{"compound": "Zn2GeSiN4", "space_group": "Pc", "system": "element: Ge", "method": "a learned potential, harmonic, on a structure that the potential relaxed and DFT didn't", "MLIP-predicted lowest ω_opt(Γ) (< 0 if imaginary) [cm⁻¹]": 141, "MLIP highest zone-center phonon frequency without the non-analytical correction [cm⁻¹]": 899, "lowest phonon frequency at cell-doubling wavevectors from a machine-learning potential (negative if imaginary) [cm⁻¹]": 109, "largest imaginary phonon frequency from a machine-learning potential (given as negative, 0 if none) [cm⁻¹]": 0, "maximum phonon frequency (machine-learning potential) [cm⁻¹]": 993, "MLIP-predicted mean phonon wavenumber [cm⁻¹]": 468}
{"compound": "SrTaN2", "space_group": "P63/mmc", "method": "linear response in PBEsol", "electron-phonon coupling constant λ": 0.80}
{"compound": "ZrOF2·6H2O", "space_group": "P2/m, No. 10", "method": "a learned potential, harmonic, on a structure that the potential relaxed and DFT didn't", "MLIP-predicted lowest ω_opt(Γ) (< 0 if imaginary) [cm⁻¹]": 69, "MLIP highest zone-center phonon frequency without the non-analytical correction [cm⁻¹]": 3590, "lowest phonon frequency at cell-doubling wavevectors from a machine-learning potential (negative if imaginary) [cm⁻¹]": 28, "largest imaginary phonon frequency from a machine-learning potential (given as negative, 0 if none) [cm⁻¹]": 0, "maximum phonon frequency (machine-learning potential) [cm⁻¹]": 3600, "MLIP-predicted mean phonon wavenumber [cm⁻¹]": 1107}
{"compound": "PbV2O6", "space_group": "P-3", "method": "r²SCAN", "electron DOS mass [m₀]": 3.94, "effective electron mass mn* in the direction of lowest mass [m₀]": 1.21, "m*e along the heaviest axis [m₀]": 2.67, "energy separation to the next conduction band at the CBM [eV]": 0.46, "hole DOS mass [m₀]": 1.32, "mh* along the lightest direction [m₀]": 1.23}
{"compound": "SrCdBiH", "space_group": "P-3m1", "method": "r²SCAN", "crystallographic density Dx [g/cc]": 6.67, "ΔE vs. competing phases [meV/atom]": 14, "cohesive energy per atom [eV per atom]": 2.42}
{"compound": "ReSi7", "space_group": "P-43m, No. 215", "method": "r²SCAN", "mean atomic volume [Å³/atom]": 20}
{"compound": "Ba2Ni3", "space_group": "P-3m1, No. 164", "method": "r²SCAN", "remark": "the magnetic order is undecided", "max. atomic moment [μ_B]": 0.35, "μ_0M_s [T]": 0.04, "absolute value of the spin polarization at EF [%]": 42, "energy of the lowest non-ferromagnetic order relative to the ferromagnetic state [meV per magnetic atom]": 0.0}
{"compound": "LiSr2AgSb2", "space_group": "P-6m2", "method": "r2SCAN+rVV10", "mean atomic volume [Å³/atom]": 28}
{"compound": "Cd2Y", "space_group": "P6/mmm, No. 191", "method": "r²SCAN", "calculated band-gap energy [eV]": 0.0}
{"compound": "LiSiBO4", "space_group": "I-4", "method": "HSE", "remark": "without LO-TO splitting", "highest phonon wavenumber at q = 0 (without LO–TO splitting) [cm⁻¹]": 1014}
{"compound": "BeCaSi", "space_group": "P-6m2, No. 187", "method": "linear response in PBEsol", "electron-phonon coupling constant λ": 0.38}
{"compound": "LaP2Zr", "space_group": "R-3m, No. 166", "method": "a learned potential, at 300 K with vibrations, on a structure that the potential relaxed and DFT didn't", "finite-temperature volume V at 300 K (MLIP, vibrations included) [Å³/atom]": 22.09}
{"compound": "ZnBe4S5", "space_group": "I-4", "system": "temperature: 300, bands: hse06, carriers: holes, doping: 19", "method": "AMSET (r2SCAN's bands fitted to HSE06's, with spin-orbit coupling)", "Fröhlich scattering fraction for holes in the impurity-free crystal at 300 K [%]": 78, "Fröhlich scattering rate for holes in the pristine material at 300 K [per ps]": 29.5, "p-type Seebeck coefficient S (10¹⁹ cm⁻³, 300 K, AMSET) [μV/K]": 355}
{"compound": "BeCl4Mg", "space_group": "Cmcm, No. 63", "method": "LDA", "attenuation length at a wavelength of 30.4 nm from time-dependent DFT [nm]": 319.8, "attenuation length at a wavelength of 58.4 nm from time-dependent DFT [nm]": 11.7, "R(30.4 nm) from TDDFT [%]": 0.33, "R(58.4 nm) from TDDFT [%]": 9.5, "attenuation length at λ = 30.4 nm normalized to its value at λ = 58.4 nm": 27.2}
{"compound": "ILuTe", "space_group": "P3m1, No. 156", "method": "r2SCAN+rVV10", "crystallographic density Dx [g/cc]": 6.62, "ΔE vs. competing phases [meV/atom]": 45, "cohesive energy per atom [eV per atom]": 4.35}
{"compound": "HC(NH2)2SnBr3", "space_group": "Amm2, No. 38", "method": "r2SCAN+rVV10", "mean atomic volume [Å³/atom]": 17}